Simulation summary

| formula | space group | system | theory | work function [eV] |
|---|---|---|---|---|
| CrRh(110) slab | P4/mmm | 9.2 Å film | r2SCAN+rVV10 | 4.60 |